DFT results

N12 run on Al1 Ba1 Ga3 [I4mm] finished: density of states within about 0.2 eV of the Fermi level = 0.296 states/eV per atom
GGA-PBEsol run on As1 Ti1 V1 [P4/nmm], (1 0 1) slab, film thickness 9.5 Å finished: density of states within about 0.2 eV of the Fermi level = 0.953 states/eV per atom